First-principles data

crystal; system; method; remark; C_Q(¹¹⁵In) [MHz]
amorphous InGaZnO4; "In atom (bonded to 5 O; 3.06 Å from the defect) at an O vacancy holding two H (charge +2; as one H on metal and a hydroxyl; the missing O was bonded to 3 In; nearest metals In at 2.0 Å, In at 2.1 Å, In at 2.3 Å, Zn at 3.1 Å and In at 3.2 Å)"; HSE06 on r2SCAN geometries; "such values missed their lab check, which had only other elements; a learned potential made the glass"; 308